{"formula": "H2Ca2O3", "sg": "P-3m1", "case": "+1.6% axial strain along [11-20] at fixed cross-section", "xc": "r2SCAN+rVV10", "strong optical absorption onset E_onset at 10 μm⁻¹ [eV]": 5.579, "reflectance at 589 nm [%]": 7.111, "refractive index at 589 nm": 1.727, "extinction coefficient at 589 nm": 0.000, "refractive index at 193 nm": 1.919, "extinction coefficient at 193 nm": 0.430}
{"formula": "RaN2", "sg": "C2/c", "case": "-0.75% equibiaxial strain in (010)", "xc": "r2SCAN meta-GGA", "a [angstrom]": 7.297, "unit-cell parameter b [angstrom]": 4.556, "lattice constant c [angstrom]": 7.482, "crystal density [g/cc]": 7.023, "nearest-neighbor distance averaged over all atoms [angstrom]": 1.733, "minimum first-shell coordination distance d_min of Ra [angstrom]": 2.739}
{"formula": "Pb3SeO6", "sg": "R-3", "case": "lattice parameters set to Ba3SeO6 values", "xc": "HSE06 hybrid DFT", "nearest-neighbor distance averaged over all atoms [angstrom]": 2.051, "mean first-shell distance ⟨R⟩ for the Pb site [angstrom]": 2.802}
{"formula": "PdCoAs", "sg": "F-43m", "xc": "HSE06 hybrid DFT", "density of electronic states g(E) within roughly 0.2 eV on either side of the Fermi level [states/eV per atom]": 0.397, "mean Fermi speed [10⁵ m/s]": 4.281}